First-principles data

PET-OMat-S (machine-learned potential) run on Y3PdAuAgIn3 (P3), neutral yttrium-on-indium antisite defect (Y(In)), 27 atoms per supercell, pure elements as reference finished: ΔE_f = 0.7 eV